Simulation summary

formula	symmetry	case	theory	remark	result
the reaction CNH2* → NH2* + C* on Si/Ti-terminated C54-TiSi2(131) (axes a < b < c)	-	-	r2SCAN+rVV10//rev-vdW-DF2	not checked against measurements; the surface itself rearranges	reaction energy (each species adsorbed separately) -0.27 eV
amorphous HfO2 with 6.7 OH/nm²	-	tetrakis(dimethylamido)hafnium adsorbed on a full inhibitor layer of pivalic acid (bound by tBuCOOH + OH* → C5H9O2* + H2O; 3.3 per nm²), less one molecule per cell,, A = 1.19 nm² per cell	transition-state theory on ωB97M-V//r2SCAN+rVV10	not checked against measurements; one patch of a glass that a learned potential made; with estimated vibrations	Arrhenius activation energy of molecular desorption (250 °C) 1.07 eV; log10 of the rate constant of molecular desorption in s⁻¹ (150 °C) 6.3; log10 of the rate constant of molecular desorption in s⁻¹ (250 °C) 8.8; log10 of the rate constant of molecular desorption in s⁻¹ (350 °C) 10.4
organosilicate glass (SiCOH) with two methyl groups to three Si (modelled as Si27C18O45H54)	-	reaction Si-CH3 + H2O → Si-OH + CH4 of one molecule with one Si-CH3 bond, at one 1.83 Å bond picked for a low transition state, with the attacked Si bonded to 3 O and 1 C, and the leaving C to 3 H and 1 Si at angles of 111°, 111° and 111° to the bond	PBE0-D3(BJ) on r2SCAN+rVV10 geometries	the glass is a bond-switching model	calculated gap of the cell at Γ (before the molecule comes) 7.88 eV; calculated gap of the cell at Γ (with the molecule beside it, before it reacts) 7.54 eV; calculated gap of the cell at Γ (at the transition state) 6.78 eV; calculated gap of the cell at Γ (in the product) 7.94 eV
rutile cell of 8 TiO2 formula units with 2 Ti replaced with Mg and 2 O atoms removed	-	most stable ordering identified (P1), optimized at zero stress, undistorted rutile axes labeled so that a ≤ b	LDA	the same calculation in r2SCAN+rVV10 missed its lab check; the rutile cell is probably only metastable; undoped rutile TiO2 comes out much too soft	soft-mode frequency along a 55 cm-1; soft-mode frequency along b 128 cm-1; soft-mode frequency along c 435 cm-1; soft-mode share of the ionic permittivity along a 0.12; soft-mode share of the ionic permittivity along b 0.11; soft-mode share of the ionic permittivity along c 0.14
4H-silicon carbide	-	point defect Mg_C, 4H structure, C(k) site, charge state 0, Mg off-site as in an interstitial–vacancy complex, 1E20 defects/cc	HSE06 (partly with r2SCAN force constants) + T-matrix and Boltzmann transport	the same calculation in r2SCAN missed its lab check; from a small supercell, whose images affect the defect strongly	mean phonon-defect scattering rate (2 THz) 0.69 ns⁻¹; mean phonon-defect scattering rate (3 THz) 4.5 ns⁻¹; mean phonon-defect scattering rate (4 THz) 22 ns⁻¹; mean phonon-defect scattering rate (6 THz) 270 ns⁻¹; mean phonon-defect scattering rate (8 THz) 230 ns⁻¹; mean phonon-defect scattering rate (12 THz) 220 ns⁻¹
dissociation step O2(a) → 2 O(a) over Rh(111) with an adlayer of 2.0 CH2CHCH2 per nm²	-	in-plane cell area 1.01 nm²	r2SCAN+rVV10//rev-vdW-DF2	not checked against measurements; the slab's lower magnetic state isn't used	reaction energy (each species adsorbed separately) -2.87 eV
baddeleyite (zirconia)	-	H diffusing interstitially, path: the lowest for long-range travel within one plane, charge -1	r²SCAN	it may have changed its form; not checked against measurements	migration barrier at -2% biaxial strain in the (001) plane 1.540 eV
cobalt	P63/mmc	randomly placed P atoms on Co sites, 3.1 defects per 100 lattice sites, initialized ferromagnetically	LDA on PBEsol geometries	-	mean size of an atom's magnetic moment 1.40 μB; largest size of an atom's magnetic moment 1.53 μB
amorphous In-Ga-Zn-O (In:Ga:Zn = 3:1:2)	-	O atom (bonded to 3 In and 1 Zn; 2.86 Å from the defect) at interstitial H (charge -1; as H on metal; nearest metals Ga at 1.8 Å, In at 1.8 Å, Zn at 2.9 Å, In at 3.0 Å and In at 3.3 Å)	r²SCAN	not checked against measurements; a learned potential made the glass; usually not the lowest form at this charge; without the cell's charged background, about 0.2 eV higher per unit of positive charge; with the core hole its sign may differ	initial-state O 1s binding-energy shift (relative to its element's mean in the defect-free film) 0.37 eV; initial-state O 1s binding-energy shift (relative to the same atom without the defect) 0.10 eV
bare Mo(110) surface	-	reaction MoO2Cl2 → MoO2Cl* + Cl* at a full inhibitor layer of aniline (bound by aniline → C6H6N* + ½ H2; 2.6 per nm²), A = 1.54 nm² per cell	rev-vdW-DF2//r2SCAN+rVV10	not checked against measurements; the top may be a constrained point on the way into the layer	transition-state energy (relative to the separated reactants) -0.05 eV
gas-phase reaction Hf(MeCp)(NMe2)3 → Hf(MeCp)(NMe2)2 + NMe2	-	-	r2SCAN-D4//PBE0-D3(BJ)	not checked against measurements	bond dissociation enthalpy at 298 K 348.8 kJ/mol
pristine Ir(111)	-	surface Ir atom (bonded to H and 9 Ir, and to C of the adsorbate; level with the adsorbate-free surface's top heavy atom) beside intact adsorbed CoCp2, 0.98 nm⁻² coverage	PBEsol ΔSCF on r2SCAN+rVV10 geometries	its lab check passed, but had no case like this; partly dissociated, with a bond stretched by over 18%	core-level Ir 4f7/2 binding energy (from the Fermi level, calibrated to one measured line) 60.60 eV; core-level Ir 4f7/2 binding-energy shift (relative to the substrate's own line) -0.21 eV
oxygen vacancy in amorphous In–Ga–Zn–O (In:Ga:Zn = 1:4:1)	-	structure 6, 174 atoms per cell	HISS	a learned potential made the glass; not checked against measurements; the highest saddle's energy is only estimated	long-range migration barrier from the deepest site (charge +2) 2.16 eV
Ta-O cleavage by aqueous HO2⁻ (O-O bond preserved) in a TaO(OH)2-OTaO(OH)2 cluster representing Ta2O5	-	3 additional explicit H₂O, etchant at 1 mol L⁻¹, path starting with binding of the new group at the metal center	PBE0-D3(BJ)/SMD//B3LYP-D4	this method missed its lab check; no saddle was found, so a constrained structure stands in for it; in ωB97M-V/SMD it lies below a neighboring minimum, so is no barrier from that side; includes the metal's uptake of water; the metal may hold too few waters; forms with a further bridge, which can be much lower, were left out	Gibbs energy of the fourth transition state relative to the separated reactants (Ta-O breaks, 25 °C) -80.0 kJ/mol
free pair of neutral helium and nitrogen atoms	-	lowest electronic state found, head-on collision, vs. center-of-mass energy	scalar-relativistic ωB97M-V	not checked against measurements	distance of closest approach (at 1 eV) 1.641 Å; distance of closest approach (at 3 eV) 1.324 Å; distance of closest approach (at 10 eV) 0.738 Å; distance of closest approach (at 30 eV) 0.547 Å; distance of closest approach (at 100 eV) 0.3746 Å; distance of closest approach (at 300 eV) 0.2348 Å
gas-phase reaction InF3(NCMe) → InF3 + MeCN	-	NCMe: acetonitrile	r2SCAN-D4//PBE0-D3(BJ)	this method missed its lab check	bond dissociation enthalpy at 298 K 106.6 kJ/mol
bulk CoCl2 crystal	R-3m	etch reaction CoCl2(s) + 2 HBr(g) → CoBr2(g) + 2 HCl(g)	ωB97M-V//r2SCAN+rVV10	only r2SCAN+rVV10 has a lab check's verdict	overall reaction energy per atom removed 2.12 eV
the reaction Si3H8* → SiH3SiH2SiH2* + H* on Ni-terminated δ-Ni2Si(100) (axes b < a < c)	-	-	harmonic transition-state theory on rev-vdW-DF2	this method missed its lab check on barriers; an adsorbate has partly split; the barrier may be too low, as DFT didn't follow the whole path; it probably has a faster way to split	log10 of the forward rate constant in s⁻¹ (200 °C) 13.0; log10 of the forward rate constant in s⁻¹ (300 °C) 13.1; log10 of the forward rate constant in s⁻¹ (400 °C) 13.1; log10 of the backward rate constant in s⁻¹ (300 °C, per site at unit coverages) 7.3
dissociative electron attachment to gas-phase SeF5 yielding SeF4⁻ + F	-	-	PBE0-D3(BJ)//ωB97X-D3(BJ)	not checked against measurements	thermochemical threshold energy at 0 K -1.06 eV
clean TiN(100)	-	MoO2Cl2 adsorbed on a full inhibitor layer of bis(dimethylamino)dimethylsilane (bound by SiMe2(NMe2)2 → SiC4H12N* + C2H6N*; 1.1 per nm²), less one molecule per cell,, A = 1.78 nm² per cell	transition-state theory on optB88-vdW//r2SCAN+rVV10	not checked against measurements; its electronic state is in doubt; with estimated vibrations	Arrhenius activation energy of molecular desorption (400 °C) 4.59 eV; log10 of the rate constant of molecular desorption in s⁻¹ (250 °C) -25.1; log10 of the rate constant of molecular desorption in s⁻¹ (400 °C) -15.3; log10 of the rate constant of molecular desorption in s⁻¹ (550 °C) -9.0
the gas-phase reaction Sc(iPr-amd)3 + H2O → Sc(OH)(iPr-amd)2 + HiPr-amd	-	iPr-amd: N,N'-diisopropylacetamidinato	transition-state theory on ωB97M(2)//ωB97M-V	not checked against measurements; the saddle lies below the separated products; the reactants first form a complex; the barrier from the reactants' complex may be much higher	log10 of the rate per molecule in s⁻¹ under 100 Pa of the co-reactant (200 °C) 1.7; log10 of the rate per molecule in s⁻¹ under 100 Pa of the co-reactant (300 °C) 1.7; log10 of the rate per molecule in s⁻¹ under 100 Pa of the co-reactant (400 °C) 1.6
(10-12) vanadium disilicide surface	P6222	outer planes as cut: Si2/Si/VSi/V at depths of 0.0/0.4/0.8/1.2 Å	optB88-vdW//rev-vdW-DF2	not checked against measurements	surface energy (at mid-range chemical potentials) 1.98 J/m²
gas-phase reaction H2O → OH + H	-	-	ωB97M-V//PBE0-D3(BJ)	not checked against measurements	reaction enthalpy at 298 K 491.3 kJ/mol
antipolar Pbca-ZrO2 with 3.12% of the host cations replaced by magnesium and 1.56% of the oxygen sites left vacant to compensate	-	in-plane cell vectors of the polar phase's (001) plane scaled by -3% biaxial strain, own orientation of lowest energy, one special quasi-random Zr31MgO63 cell	LDA	not checked against measurements	energy relative to the polar Pca21 film -82.5 meV per formula unit